First-principles data

Q: What does DFT (LDA) give for Al4 Ru5 Ti3 in #25?
A: The density of states within about 0.4 eV of the Fermi level is 0.502 states/eV per atom.

Q: What does M06-2X give for Ba3 Ga3 O14 Sb1 Si2 in #150?
A: The calculated smallest direct gap is 8.655 eV.

Q: What does vdW-DF-cx give for Hg1 Mg1 Se1 Te1 in #160 (remark: without LO-TO splitting)?
A: The highest zone-center phonon frequency is 289 cm-1.

Task: estimate the DFT-r2SCAN result for Al5GaN5As in P1 (+2.4% biaxial strain in the (001) plane).
Answer: energy relative to the unstrained cell 12.67 meV/atom and mean in-plane stress, positive in tension 6.789 GPa

Q: What does DFT-r2SCAN give for Cu1 La4 O7 in #12 (+0.8% uniaxial strain along [100])?
A: The lattice constant a is 13.45 Å, the lattice constant b is 4.035 Å, the lattice constant c is 9.223 Å, the density is 6.673 g/cm³, the mean distance to the nearest neighbour is 2.199 Å and the shortest distance from O to its first shell of neighbours is 1.912 Å.

Task: estimate the BEEF-vdW result for Cu3AsS4 in P-43m (-2.4% biaxial strain in the (001) plane).
Answer: density of states within about 0.2 eV of the Fermi level 0.384 states/eV per atom, energy relative to the unstrained cell 5.467 meV/atom and mean in-plane stress, positive in tension -1.882 GPa

Q: What does DFT-HSE06 give for Lu1 Rh2 Sc1 Te2 in #115?
A: The calculated smallest direct gap is 0.528 eV.

Q: What does PBEsol+DMFT give for Ti2CrN3 in I4/mmm (-0.75% biaxial strain in the (001) plane)?
A: The calculated band gap is 0.00 eV.

Q: What does DFT-PBEsol give for Rb3NaAu2Sb2 in Pm?
A: The hole mass (harmonic mean over directions) is 1.207 m_e, the shear modulus (Hill average) is 6.49 GPa, the Young's modulus (Hill average) is 17.42 GPa, the Poisson's ratio (Hill average) is 0.343 and the longitudinal speed of sound in a polycrystal is 2.191 km/s.

Task: estimate the DFT-PBEsol result for Ga5 N1 P4 in #44 (remark: doubtful: the gap is so narrow that the bands may be inverted).
Answer: mean electron effective mass 0.09 m_e

Task: estimate the MACE-MPA-0 (machine-learned potential) result for SnGe2O4 in Pmc21 (remark: without LO-TO splitting).
Answer: highest zone-center phonon frequency 583 cm-1

Q: What does DFT (LDA) give for zincite (ZnO) (+0.75% shear strain between [11-20] and [1-100])?
A: The hole mass (harmonic mean over directions) is 0.449 m_e, the energy relative to the unstrained cell is 0.084 meV/atom and the shear stress is 0.312 GPa.
Measurements on unstrained ZnO (P63mc) find a hole mass of 0.59 m_e (overall value).